## SrAg2 (space group Imma, no. 74), hafnium on the strontium site (HfSr), 1 in 8
DFT (r2SCAN) results
DOS within ~0.4 eV of EF: 0.505 states/eV per atom

## Ti3Nb2N5(110) slab (space group I4/mmm, no. 139), 4.3 Å film
PET-OMAD-S (machine-learned potential) results
γ_surf: 1.19 J m⁻²

## HfZrS4 (space group C2/m, no. 12), freestanding sheet, 2 layers
r2SCAN+D3(BJ) results
E_vac − E_VBM: 6.73 eV

## LaLuO3 (lanthanum lutetium oxide) (space group P21/m, no. 11), (010) slab, 3.8 Å film
MACE-MPA-0 (machine-learned potential) results
γ_surf: 1.00 J m⁻²

## NaLiSb2Se4(010) slab (space group Cm, no. 8), 5.7 Å film
HSE06@PBE results
computed minimum direct band gap: 1.074 eV

## rhombohedral elemental bismuth(0001) slab (space group R-3m, no. 166), 3.9 Å film
DFT (PBE) results
electron affinity χ: 3.81 eV

## Mo3B2 (space group P4/mbm, no. 127), phosphorus on the boron site (PB), 1 in 12
r2SCAN+SOC results
DOS within ~0.4 eV of EF: 0.524 states/eV per atom

## Sn5SiGe6 (space group P31m), neutral Sn vacancy (site 1 of 2), 36-atom cell, from the pure elements
DFT (r2SCAN) results
remark: doubtful
formation energy: 2.65 eV